Calculated properties

WThB<sub>4</sub> (Cmmm, no. 65) by r²SCAN+rVV10 → ΔE<sub>f</sub> -0.57 eV atom⁻¹
AsTeSe<sub>4</sub> (C2/m, no. 12) by r²SCAN+rVV10 → ΔE<sub>f</sub> 0.01 eV atom⁻¹
Pd<sub>6</sub>La<sub>2</sub>As (Fm-3m, no. 225) by r2SCAN meta-GGA → ΔE<sub>f</sub> -0.81 eV atom⁻¹
IrNi<sub>5</sub> (C2/m, no. 12) by r2SCAN meta-GGA → ΔE<sub>f</sub> 0.01 eV atom⁻¹